We ran rev-vdW-DF2 on zinc-blende aluminum phosphide [F-43m] (remark: has imaginary modes) and found that its d_min(Al-P) is 2.378 Å.